Simulation summary

compound  symmetry  theory  shear modulus [GPa]  Young's modulus E [GPa]
Ti5ZnGa3  P63/mcm  r2SCAN meta-GGA  79  195
Al₅C₃N  No. 186  r2SCAN meta-GGA  124  300